DFT results

According to PBE, a (001) slab of rock-salt lead(II) selenide (12.2 Å thick) (remark: doubtful: it includes the strain energy of another functional's geometry) has a surface energy σ of 0.23 J/m^2. According to PET-MAD-S 1.6 (machine-learned potential), In2Ga2As2SbP (space group Pm) has a bulk modulus B of 57 GPa.